Calculated properties

A surface Hf atom (bonded to 6 O, and to N of the adsorbate; 3.2 Å below the adsorbate-free surface's top heavy atom) beside intact adsorbed HNEtMe on amorphous HfO2 with 6.7 OH per nm² (coverage 0.84 per nm²) was studied in r²SCAN on r²SCAN+rVV10 geometries (remark: one small patch, and a learned potential made the glass), where its Q<sub>Bader</sub> of Hf (ground state) equals 2.62 e and its atoms-in-molecules (AIM) charge on Hf with the core vacancy present and its charge counted equals 2.76 e.